Simulation summary

r²SCAN+U run on trigonal KTi3Si2O(PO4)6 in P-31c, trigonal finished: mean net atomic charge of K from Bader analysis = 0.94 e, mean net atomic charge of Ti from Bader analysis = 2.43 e, mean net atomic charge of Si from Bader analysis = 3.37 e, mean net atomic charge of P from Bader analysis = 3.91 e, mean net atomic charge of O from Bader analysis = -1.54 e
r²SCAN+rVV10 run on triclinic C14H9F3N3 in P-1, triclinic finished: mean net atomic charge of C from Bader analysis = 0.29 e, mean net atomic charge of H from Bader analysis = 0.08 e, mean net atomic charge of N from Bader analysis = -0.93 e, mean net atomic charge of F from Bader analysis = -0.68 e